1. CoAl (Pm-3m), free-standing 1.47 nm diameter [111] nanowire, 74 atoms per repeat, as Al37Co37, 300 K, current along the wire: RPBE on rescaled PBEsol geometries (remark: not checked against measurements; functionals differ widely on its moments; the k-mesh may miscount a channel) ballistic quantum conductance at ΔEF = -0.2 eV 10.7 G₀, ballistic quantum conductance at ΔEF = -0.1 eV 10.8 G₀, ballistic quantum conductance at ΔEF = +0.1 eV 11.3 G₀, ballistic quantum conductance at ΔEF = +0.2 eV 10.8 G₀
2. HfSi2 (Cmcm), free-standing 0.58 nm diameter [100] nanowire, 6 atoms per repeat, as Hf2Si4, 300 K, current along the wire: PBEsol on rescaled r²SCAN geometries (remark: not checked against measurements) conductance in the ballistic limit 3.48 G₀, conductance per unit cross-section in the ballistic limit 1.03 ×10¹⁵ S/m², ballistic conductance per unit area relative to bulk 2.74, fraction of bulk conductivity at the same constant scattering time 1.76, relative contribution of the majority spin channel to the total ballistic conductance 43 %
3. cubic TaN (Fm-3m, no. 225), unsupported Ø 0.74 nm nanowire with [100] axial orientation, made, 18 atoms per repeat, as Ta9N9, 300 K, current along the wire: r2SCAN (remark: not checked against measurements) ballistic quantum conductance at ΔEF = -0.2 eV 6.00 G₀, ballistic quantum conductance at ΔEF = -0.1 eV 6.00 G₀, ballistic quantum conductance at ΔEF = +0.1 eV 5.97 G₀, ballistic quantum conductance at ΔEF = +0.2 eV 5.43 G₀
4. orthorhombic ZrSi₂ (Cmcm, no. 63), unsupported Ø 0.59 nm nanowire with [100] axial orientation, made, 6 atoms per repeat, as Zr2Si4, 300 K, current along the wire: PBEsol on rescaled r²SCAN geometries (remark: not checked against measurements) conductance in the ballistic limit 3.28 G₀, conductance per unit cross-section in the ballistic limit 0.948 ×10¹⁵ S/m², ballistic conductance per unit area relative to bulk 2.79, fraction of bulk conductivity at the same constant scattering time 1.63, relative contribution of the majority spin channel to the total ballistic conductance 43 %